[RPBE on r2SCAN geometries] substitutional In on the Ti site in amorphous TiSi, averaged over sites (remark: not checked against measurements; a learned potential made the glass; some hops differ from the host atom's; sites were chosen for an easy hop of the host's atom): impurity–vacancy binding energy with a neighboring V_Ti (positive values mean attraction) = 0.24 eV
[RPBE on r2SCAN geometries] Ge on Ti's site in amorphous TiSi, mean over sites (remark: not checked against measurements; a learned potential made the glass; some hops differ from the host atom's; sites were chosen for an easy hop of the host's atom): impurity–vacancy binding energy with a neighboring V_Ti (positive values mean attraction) = -0.40 eV